DFT results

1. ZnO(10-10) (wurtzite), fluorinated, 11.9 F per square nanometre, surface Zn atom (bonded to O and 2 F, and to 2 F of the adsorbate; 2.7 Å below the adsorbate-free surface's top heavy atom) beside reacted NF3 (split into NO (with O from the slab, with no bond to the surface) and 3 × F (on Zn)), 0.75 nm⁻² coverage: HSE06 ΔSCF on r2SCAN+rVV10 geometries (remark: its lab check passed, but had no case like this; the surface is metastable, as it has a lower form; its calibration, in a metal, may not carry over; other products may be lower) Zn 2p3/2 BE (vs. E_vac of the adsorbate-free surface, one-point calibration to experiment) 1029.07 eV